Within RPBE//r²SCAN+rVV10, the reaction O-Hf(NEtMe)3* + MeNH2 → O-Hf(NHMe)(NEtMe)2* + HNEtMe (co-reactant's ligand exchange; following O-H* + Hf(NEtMe)4 → O-Hf(NEtMe)3* + HNEtMe; the grafted Hf is bonded to one O and one OH of the surface) on α-cristobalite SiO2(101) with 4.9 Q3 silanols (single Si-OH) per nm² (1.63 nm² cell) (remark: not checked against measurements; other bonds change too) is found to have an overall reaction energy, from separated reactants to separated products of -1.46 eV and an energy change from separated reactants to products still adsorbed on the surface of -0.22 eV.
Within rev-vdW-DF2//r²SCAN+rVV10, the reaction Ru(EtCp)2 → Ru(EtCp)* + EtCp* (Ru(EtCp)2 = bis(ethylcyclopentadienyl)ruthenium) at a full inhibitor layer of trichloro(propyl)silane (bound by Si(nPr)Cl3 → SiC3H7Cl2* + Cl*; 2.0 per nm²), less one molecule per cell, on bare Cu(111) surface (1.48 nm² cell) (remark: not checked against measurements; the inhibitors move aside, over an unknown barrier) is found to have a final-state energy with products adsorbed, relative to reactants at infinite separation of -0.18 eV.
Within RPBE//rev-vdW-DF2, HCOOH* → HCO* + OH* on Mo(110) precovered with 10.7 O atoms/nm² (1.12 nm² cell) (remark: not checked against measurements; the layer rearranges into a lower form than its reference; the layer has a lower arrangement that the search missed) is found to have a reaction energy with each species adsorbed separately of -1.18 eV.
the reaction acac* → CH3C(O)CHC(CH2)O* + H* on Ru(10-11) (acac: acetylacetonate) was studied in rev-vdW-DF2 (remark: not checked against measurements), where its reaction energy with each species adsorbed separately equals -0.56 eV.
the reaction of adsorbed cyclo[CCH(O)CH2CH2CCHCH2CH] with adsorbed O to adsorbed cyclo[CCH(O)CH2CH2CCHCHCH] and OH on Rh(111) was studied in r²SCAN+rVV10//rev-vdW-DF2 (remark: not checked against measurements; the slab's lower magnetic state isn't used), where its reaction energy with each species adsorbed separately equals -0.48 eV.
Within optB88-vdW//r²SCAN+rVV10, the reaction O-H* + acetone → O-(acetone·H)* on a-Al2O3 slab with 7.2 surface OH per nm² (1.11 nm² cell) (remark: not checked against measurements; includes a surface proton's move; one patch of a glass that a learned potential made; the slab has a lower form) is found to have a final-state energy with products adsorbed, relative to reactants at infinite separation of 0.03 eV.